First-principles data

Task: estimate the r²SCAN+rVV10 result for the band of the bend of NH bonded to three Mo (2 modes per cell) at the reacting site after the step NH2* → NH* + H* (earlier: NH2 is adsorbed alone) on bare Mo(110) surface (computational cell 1.1 nm² in area) (remark: such values missed their lab check in r2SCAN+rVV10; the product may have lower forms).
Answer: harmonic wavenumber (intensity-weighted mean) 668 cm-1 and harmonic wavenumber with D in place of H 496 cm-1

Task: estimate the rev-vdW-DF2 result for the band of the C-C stretch of CH3 bonded to C (mixed with the symmetric N-C stretch of CH2 bonded to C and N; rock of CH3 bonded to C; the higher in wavenumber of 2 such; 5 modes per cell) at the reacting site after the step O-H* + Hf(NEt2)4 → O-Hf(NEt2)3* + HNEt2 on (101)-oriented alpha-cristobalite SiO2 with 4.9 Q3 Si-OH surface sites per nm² (computational cell 1.6 nm² in area) (remark: such values missed their lab check in r2SCAN+rVV10; the product may have lower forms).
Answer: harmonic wavenumber (intensity-weighted mean) 1014 cm-1

Task: estimate the r²SCAN+rVV10 result for the band of the antisymmetric N-C stretch of CH3 bonded to N (mixed with the rock of CH3 bonded to N; one mode per cell) at the reacting site after the step SiMe3(NMe2) → SiMe3* + NMe2* on W(110)-(2×1)-O with O in threefold hollows at half-monolayer coverage (computational cell 1.1 nm² in area) (remark: such values missed their lab check in r2SCAN+rVV10; the product may have lower forms).
Answer: harmonic wavenumber 1026 cm-1

Task: estimate the rev-vdW-DF2 result for the band of the bend of CH bonded to two C and Ir (mixed with the C-C stretch of CH bonded to two C and Ir; the 4th highest in wavenumber of 5 such; 4 modes per cell) at the reacting site after the step RuCp2 → Ru(C5H5)* + C5H5* on bare Ir(111) surface (computational cell 1.0 nm² in area) (remark: such values missed their lab check in r2SCAN+rVV10; the product may have lower forms).
Answer: harmonic wavenumber (intensity-weighted mean) 913 cm-1